Co_3 supported on bare W2N(001) with the tetragonal β-Mo2N structure, lowest form found, including any reaction with the surface / r2SCAN+rVV10 (remark: this method missed its lab check; it reacts with the surface, and a lower structure may well be missing; the slab's magnetism may be an artefact; its magnetic state differs between methods; the surface is metastable, as it has a lower form; the reference is hcp Co, though this method puts fcc lower) / energy per atom relative to the bulk metal: -0.24 eV